Computed values

* HgPdIr2O6 [Cmmm]: r2SCAN Hg 5d projected DOS at the Fermi level (states/eV per Hg atom) 0.032, Pd 4d projected DOS at the Fermi level (states/eV per Pd atom) 0.48, Ir 5d projected DOS at the Fermi level (states/eV per Ir atom) 1.26, O 2p projected DOS at the Fermi level (states/eV per O atom) 0.29
* MnIn12 [Im-3]: r2SCAN Mn 3d projected DOS at the Fermi level (states/eV per Mn atom) 0.56, In 5s projected DOS at the Fermi level (states/eV per In atom) 0.092, In 5p projected DOS at the Fermi level (states/eV per In atom) 0.26
* TiV3W4 [Pmmm]: r2SCAN Ti 3d projected DOS at the Fermi level (states/eV per Ti atom) 1.15, V 3d projected DOS at the Fermi level (states/eV per V atom) 0.86, W 5d projected DOS at the Fermi level (states/eV per W atom) 0.83
* Pd13In2 [P-1]: r2SCAN Pd 4d projected DOS at the Fermi level (states/eV per Pd atom) 1.22, In 5s projected DOS at the Fermi level (states/eV per In atom) 0.075, In 5p projected DOS at the Fermi level (states/eV per In atom) 0.15
* CrMnAl2 [P4mm]: r2SCAN Cr 3d projected DOS at the Fermi level (states/eV per Cr atom) 0.91, Mn 3d projected DOS at the Fermi level (states/eV per Mn atom) 0.60, Al 3p projected DOS at the Fermi level (states/eV per Al atom) 0.15
* Hf2NiSi2 [C2/m]: r2SCAN Hf 5d projected DOS at the Fermi level (states/eV per Hf atom) 0.88, Ni 3d projected DOS at the Fermi level (states/eV per Ni atom) 0.49, Si 3p projected DOS at the Fermi level (states/eV per Si atom) 0.15
* WRh2Ir [Amm2]: r2SCAN W 5d projected DOS at the Fermi level (states/eV per W atom) 0.49, Rh 4d projected DOS at the Fermi level (states/eV per Rh atom) 0.79, Ir 5d projected DOS at the Fermi level (states/eV per Ir atom) 0.61
* V4WFe5 [P4/mmm]: r2SCAN V 3d projected DOS at the Fermi level (states/eV per V atom) 0.85, W 5d projected DOS at the Fermi level (states/eV per W atom) 0.73, Fe 3d projected DOS at the Fermi level (states/eV per Fe atom) 0.48
* Zr4IrZn3 [Pmmm]: r2SCAN Zr 4d projected DOS at the Fermi level (states/eV per Zr atom) 0.79, Ir 5d projected DOS at the Fermi level (states/eV per Ir atom) 0.58, Zn 3d projected DOS at the Fermi level (states/eV per Zn atom) 0.009
* SrMgAg2Ga [Imm2]: r2SCAN Sr 4d projected DOS at the Fermi level (states/eV per Sr atom) 0.71, Ag 4d projected DOS at the Fermi level (states/eV per Ag atom) 0.052, Ga 4s projected DOS at the Fermi level (states/eV per Ga atom) 0.051, Ga 4p projected DOS at the Fermi level (states/eV per Ga atom) 0.97
* Ta3WMo4 [P4/mmm]: r2SCAN Ta 5d projected DOS at the Fermi level (states/eV per Ta atom) 0.32, W 5d projected DOS at the Fermi level (states/eV per W atom) 0.23, Mo 4d projected DOS at the Fermi level (states/eV per Mo atom) 0.50
* Nb3Cu2N [P4132]: r2SCAN Nb 4d projected DOS at the Fermi level (states/eV per Nb atom) 1.04, Cu 3d projected DOS at the Fermi level (states/eV per Cu atom) 0.22, N 2p projected DOS at the Fermi level (states/eV per N atom) 0.17